{"compound": "Zr5Si3Sb", "space_group": "#193", "method": "r2SCAN", "N_4d(E_F) of Zr in states/(eV·Zr atom)": 0.49, "N_3p(E_F) of Si in states/(eV·Si atom)": 0.089, "N_5s(E_F) of Sb in states/(eV·Sb atom)": 0.010, "N_5p(E_F) of Sb in states/(eV·Sb atom)": 0.15}
{"compound": "CrAgAu6", "space_group": "P4/mmm", "method": "r2SCAN", "N_3d(E_F) of Cr in states/(eV·Cr atom)": 0.25, "N_4d(E_F) of Ag in states/(eV·Ag atom)": 0.024, "N_5d(E_F) of Au in states/(eV·Au atom)": 0.090}
{"compound": "Sn4Ca", "space_group": "#74", "method": "r2SCAN", "N_3d(E_F) of Ca in states/(eV·Ca atom)": 0.28, "N_5s(E_F) of Sn in states/(eV·Sn atom)": 0.071, "N_5p(E_F) of Sn in states/(eV·Sn atom)": 0.37}
{"compound": "Ga2Pt4Ba3", "space_group": "#12", "method": "r2SCAN", "N_5d(E_F) of Ba in states/(eV·Ba atom)": 0.35, "N_5d(E_F) of Pt in states/(eV·Pt atom)": 0.19, "N_4s(E_F) of Ga in states/(eV·Ga atom)": 0.073, "N_4p(E_F) of Ga in states/(eV·Ga atom)": 0.48}